crystal	case	theory	remark	minimum bond distance r_min(Ru–Ru) [Å]	longest Ru–Ru bond [Å]	shortest surface–adsorbate Ru–O distance [Å]	d_max(Ru–O) to the adsorbate [Å]
bare Ru(0001)	surface Ru atom (bonded to 9 Ru, and to 2 O of the adsorbate; 0.1 Å above the adsorbate-free surface's top heavy atom) beside the adsorbed product of the step RuO4 → RuO3* + O*, coverage 0.99 per nm²	r2SCAN+rVV10	the product may have lower forms	2.61	2.86	2.01	2.22